Simulation summary

The reaction O-H* + Ta(NtBu)(NEt2)3 → O-Ta(NtBu)(NEt2)2* + HNEt2 (first ligand exchange) on m-HfO2(001) surface hydroxylated with 7.6 bridge-bonded OH per nm² (slab model with a 1.06 nm² lateral cell) was studied in r²SCAN+rVV10, where its r(Ta-O), bond formed, in the product geometry equals 2.01 Å.
Within r²SCAN+rVV10, the reaction O-H* + O-Ta(NMe2)4* → (O)2Ta(NMe2)3* + HNMe2 (later ligand exchange; following O-H* + Ta(NMe2)5 → O-Ta(NMe2)4* + HNMe2; the grafted Ta is bonded to one O of the surface) on hydroxylated α-Al2O3(0001) surface bearing 15.3 bridging OH per nm² (simulation box cross-sectional area: 1.37 nm2) is found to have a length of the new tantalum–oxygen bond in the reaction product of 2.31 Å.